Within r2SCAN+rVV10, a small electron polaron in AgK$_{5}$O$_{2}$S (space group P4/mmm) (remark: no self-trapped carrier was found) is found to have a trapping energy of 0.00 eV.
In on Zn's site next to interstitial H in wurtzite ZnO (space group P63mc) was studied in HSE, where its net spin moment (charge +2) equals 0 μB and its net spin moment (charge 0) equals 0 μB.
Within r²SCAN, the (110) facet of silver cadmium aluminum oxide (AgCd$_{2}$AlO$_{4}$) (space group I$\bar{4}$2m) (O-terminated, with 2 Cd beneath, from the bulk band edges) is found to have an ionization potential of 5.57 eV.
A randomly mixed alloy of Sr$_{2}$Cr$_{0.75}$Al$_{0.25}$TaO$_{6}$ (space group Fm$\bar{3}$m) was studied in r2SCAN+U (remark: The cell didn't keep the structure that is given, since the atoms of one kind of site moved 0.18 Å together, so its values are those of a distorted form), where its mean sizes of spin moments in atomic spheres (Cr) equals 2.37 μB.
Sc$_{\mathrm{Y}}$ in orthorhombic perovskite ScYO$_{3}$ was studied in HSE, where its transition level above valence band (0/-1) equals 5.52 eV, its transition level below conduction band (0/-1) equals 0.81 eV, its transition level above valence band (-1/-2) equals 5.96 eV and its transition level below conduction band (-1/-2) equals 0.37 eV.
Within r2SCAN+rVV10 with HSE06 band edges, interstitial vanadium in α-V$_{2}$O$_{5}$ (space group Pmmn) (remark: further charges may be stable) is found to have a transition level above valence band (+5/+4) of 0.99 eV, a transition level below conduction band (+5/+4) of 2.27 eV, a transition level above valence band (+4/+3) of 1.37 eV and a transition level below conduction band (+4/+3) of 1.89 eV.
Within r²SCAN, intermetallic Ca$_{5}$AuZn$_{2}$ (101) (space group I4/mcm) (Ca-terminated, with Zn beneath) is found to have a work function of 2.85 eV.
F on O's site next to Nb on Hf's site in monoclinic HfO2 (space group P21/c) was studied in r²SCAN, where its lowest energy found relative to the nearest pair (charge +2, 3.57 Å apart) equals -0.17 eV, its lowest energy found relative to the nearest pair (charge +2, 3.73 Å apart) equals -0.16 eV, its lowest energy found relative to the nearest pair (charge +2, 3.92 Å apart) equals -0.12 eV, its lowest energy found relative to the nearest pair (charge +2, 4.28 Å apart) equals -0.19 eV, its lowest energy found relative to the nearest pair (charge +2, 4.52 Å apart) equals -0.16 eV and its lowest energy found relative to the nearest pair (charge +2, 4.77 Å apart) equals -0.17 eV.